Simulation summary

B2 CuTi by DFT (PBEsol) => DOS within ~0.2 eV of EF 0.893 states/eV per atom, mean carrier speed at the Fermi energy 2.827 10⁵ m/s, spin polarization P close to the Fermi level -4.52 %, maximum site-projected spin moment 0.574 μB, energy per atom referenced to the P-6m2 structure -147.5 meV per atom